orthorhombic Y₃ScIn₂N₆ in Pmmm, +1% isotropic strain within the (001) plane
functional: PET-OMAD-S (machine-learned potential)
ΔE vs. the undeformed cell: 2.893 meV/atom
half-trace of the in-plane stress tensor (compression negative): 3.464 GPa